Calculations on MnCrRuO$_{6}$ [#102] (element: Ru) with PBEsol+U+V (U and V by linear response) yield a largest moment of an atom by PBEsol+U+V of 2.74 μB.
Calculations on monoclinic YMnSiO5 [C2/c, #15] (element: Mn) with PBEsol+U+V (U and V by linear response) yield a largest moment of an atom by PBEsol+U+V of 3.22 μB.